Within r²SCAN+rVV10//rev-vdW-DF2, the reaction Ni(acac)2* → Ni(CH3C(O)CHC(CH2)O)(acac)* + H* on Ni/Si-terminated NiSi(111) precovered with 2.6 H per nm² (1.54 nm² cell, acac: acetylacetonate) (remark: the same calculation in rev-vdW-DF2 missed its lab check on clean surfaces' barriers; it binds differently on the clean surface) is found to have a coverage-induced shift of the transition-state energy from its clean-surface value, both relative to the gas phase of 0.87 eV. the reaction Ti(CH3)Cl3* → TiCl3* + CH3* on Si-terminated C54-TiSi2(111) precovered with 8.8 CH3 per nm² (surface cell area 1.36 nm²) was studied in rev-vdW-DF2 (remark: this method missed its lab check on clean surfaces' barriers; the surface itself rearranges; the layer rearranges into a higher form than its reference, and a lower one may exist; may include a further rebuilding of the surface; only an estimate, as no saddle converged; it binds differently on the clean surface), where its coverage-induced shift of the transition-state energy from its clean-surface value, both relative to the gas phase equals 2.87 eV.